Calculated properties

| formula | symmetry | case | theory | remark | isotropic ¹⁷O HFCC [MHz] | axial component of the ¹⁷O hyperfine tensor, (A∥ − A_iso)/2 [MHz] |
|---|---|---|---|---|---|---|
| quartz (SiO2) | P3_221 | Au atom occupying a Si lattice site, charge 0, spin 1/2, about C1 symmetry, nucleus: O with 1 Si at 1.65 Å and 1 Au at 1.89 Å, 3.69 Å from the atom with the most spin | r²SCAN on HSE06 geometries | in a test radical the isotropic part was over 25% off the all-electron value | -30.1 | -50.3 |
| α-Al2O3 | R-3c | interstitial O complexed with interstitial O, charge -1, spin 1/2, about C1 symmetry, nucleus: O with 1 O at 1.40 Å and 3 Al at 1.81 to 2.24 Å, part of the defect, 2.28 Å from the atom with the most spin | r²SCAN on HSE06 geometries | this charge is never the stable one; in a test radical the isotropic part was over 25% off the all-electron value | 12.9 | -1.05 |